Within r2SCAN+rVV10, bis(2,4-dimethylpentadienyl)ruthenium adsorbed on a full inhibitor layer of acetic acid (bound by AcOH + OH* → C2H3O2* + H2O; 0.7 per nm²) on methylated a-SiO2 representing SiOCH, with surface densities of 2.8 nm⁻² for Si-CH3 and 1.4 nm⁻² for OH (A = 1.45 nm² per cell) (remark: not checked against measurements; one patch of a glass that a learned potential made; the slab may have a lower form) is found to have an energy of molecular adsorption, with negative values meaning bound of -0.62 eV.

Pentakis(dimethylamido)tantalum adsorbed on a full inhibitor layer of acetic acid (bound by AcOH → C2H3O2* + ½ H2; 7.6 per nm²) on bare (0001) face of ruthenium (A = 1.57 nm² per cell) was studied in r2SCAN+rVV10 (remark: not checked against measurements), where its energy of molecular adsorption, with negative values meaning bound equals -0.62 eV.

Within r2SCAN+rVV10, dichlorobis(cyclopentadienyl)hafnium adsorbed on a full inhibitor layer of acetic acid (bound by AcOH + NH2* → C2H3O2* + NH3; 4.3 per nm²), less one molecule per cell, on amorphous Si3N4 with surface densities of 4.3 NH2 and 4.3 NH per nm² (A = 1.16 nm² per cell) (remark: not checked against measurements; one patch of a glass that a learned potential made; the slab has a lower form) is found to have an energy of molecular adsorption, with negative values meaning bound of -1.05 eV.

(cyclopentadienyl)tris(dimethylamido)hafnium adsorbed on a full inhibitor layer of pyridine (bound by pyridine → C5H4N* + ½ H2; 4.7 per nm²) on bare (110) face of tungsten (A = 1.48 nm² per cell) was studied in r2SCAN+rVV10 (remark: not checked against measurements), where its energy of molecular adsorption, with negative values meaning bound equals -0.71 eV.